compound  space group  case  method  remark  result
hexagonal gallium(III) nitride  -  Ta incorporated on the Ga sublattice (TaGa), chemical potentials referenced to the elemental phases  rev-vdW-DF2 with HSE06 band edges  not checked against measurements  formation energy with Fermi level in mid gap -0.56 eV; most stable charge with Fermi level in mid gap 2 e
tetragonal PbTiO3  P4mm  Zr on Pb's site, with the pure elements as reservoirs  r²SCAN with HSE06 band edges  not checked against measurements  formation energy with Fermi level in mid gap -5.42 eV; most stable charge with Fermi level in mid gap 2 e
alpha-Si3N4  P31c  O on N's site, on the 6c site with 3 Si neighbours at a mean 1.73 Å, with the pure elements as reservoirs  DFT-HSE06  not checked against measurements  formation energy with Fermi level in mid gap -0.62 eV; most stable charge with Fermi level in mid gap 1 e; formation energy with Fermi level at valence band top (charge +1) -3.69 eV; formation energy with Fermi level at valence band top (charge -1) 4.53 eV
alpha-antimony tritelluride  -  Cr incorporated on the Sb sublattice (CrSb), chemical potentials referenced to the elemental phases  rev-vdW-DF2 with HSE06 band edges  an unsure finite-size correction; not checked against measurements  formation energy with Fermi level in mid gap 0.06 eV; most stable charge with Fermi level in mid gap 0.00 e
B-niobia  C2/c  Gd incorporated on the Nb sublattice (GdNb), chemical potentials referenced to the elemental phases  r²SCAN with HSE06 band edges  the guest's 4f shell is frozen; not checked against measurements  formation energy with Fermi level in mid gap 1.43 eV; most stable charge with Fermi level in mid gap -2 e
rhombohedral aluminum trifluoride  -  Cr at an interstitial site (Cr_i), chemical potentials referenced to the elemental phases  r²SCAN with HSE06 band edges  a lower state may be missing; an unsure finite-size correction; not checked against measurements  formation energy with Fermi level in mid gap 2.01 eV; most stable charge with Fermi level in mid gap 2 e
GeAsSe  Pnna  Sb incorporated on the Se sublattice (SbSe), chemical potentials referenced to the elemental phases  r²SCAN+rVV10 with HSE06 band edges  not checked against measurements  formation energy with Fermi level in mid gap 1.58 eV; most stable charge with Fermi level in mid gap 0.00 e
ordered In0.125Al0.875N  Cm  O at an interstitial site (O_i), ordered compound, μ_i set to the pure elements  rev-vdW-DF2 with HSE06 band edges  a lower state may be missing; not checked against measurements  formation energy with Fermi level in mid gap 0.73 eV; most stable charge with Fermi level in mid gap 0.00 e
wurtzite beryllia  P63mc  Ga incorporated on the Be sublattice (GaBe), chemical potentials referenced to the elemental phases  DFT-HSE06  not checked against measurements  formation energy with Fermi level in mid gap 4.43 eV; most stable charge with Fermi level in mid gap 1 e; formation energy with Fermi level at valence band top (charge +1) -0.35 eV; formation energy with Fermi level at valence band top (charge -1) 13.65 eV; formation energy with Fermi level at valence band top (charge -3) 31.04 eV
boron nitride (BN)  F-43m  Mo at an interstitial site (Mo_i), chemical potentials referenced to the elemental phases  rev-vdW-DF2 with HSE06 band edges  a lower state may be missing; not converged with the cell's size; not checked against measurements  formation energy with Fermi level in mid gap 17.68 eV; most stable charge with Fermi level in mid gap 0.00 e
cristobalite-like germanium(IV) selenide  I-42d  C incorporated on the Ge sublattice (CGe), chemical potentials referenced to the elemental phases  r²SCAN+rVV10 with HSE06 band edges  not checked against measurements  formation energy with Fermi level in mid gap 3.37 eV; most stable charge with Fermi level in mid gap 0.00 e
2H-molybdenum(IV) selenide  -  Zr incorporated on the Mo sublattice (ZrMo), chemical potentials referenced to the elemental phases  DFT-HSE06  a hybrid suits this metal reservoir poorly; not checked against measurements  formation energy with Fermi level in mid gap -1.32 eV; most stable charge with Fermi level in mid gap -1 e; formation energy with Fermi level at valence band top (charge -1) -0.62 eV; formation energy with Fermi level at valence band top (charge -2) 0.10 eV
monoclinic zirconium oxide  P21/c  Ta incorporated on the Zr sublattice (TaZr), chemical potentials referenced to the elemental phases  r²SCAN with HSE06 band edges  not checked against measurements  formation energy with Fermi level in mid gap 1.26 eV; most stable charge with Fermi level in mid gap 1 e
silicon carbodiimide nitride (Si2CN4)  Aea2  O incorporated on the N sublattice (ON), Wyckoff site 8b, CN = 1 (C), d_avg = 1.21 Å, elemental reservoirs  r²SCAN with HSE06 band edges  not checked against measurements  formation energy with Fermi level in mid gap -0.29 eV; most stable charge with Fermi level in mid gap 0.00 e
2H-MoS2  P63/mmc  interstitial Au, with the pure elements as reservoirs  r²SCAN+rVV10 with HSE06 band edges  a lower state may be missing; not checked against measurements  formation energy with Fermi level in mid gap 2.59 eV; most stable charge with Fermi level in mid gap 1 e
YAG (yttrium aluminum garnet)  -  Zn incorporated on the Al sublattice (ZnAl), Wyckoff position 24d, 4 O neighbors, mean distance 1.77 Å, chemical potentials referenced to the elemental phases (Δμ_i = 0)  DFT-HSE06  not checked against measurements  formation energy with Fermi level in mid gap 4.55 eV; most stable charge with Fermi level in mid gap -1 e; formation energy with Fermi level at valence band top (charge +3) 5.06 eV; formation energy with Fermi level at valence band top (charge +2) 5.20 eV; formation energy with Fermi level at valence band top (charge -1) 7.69 eV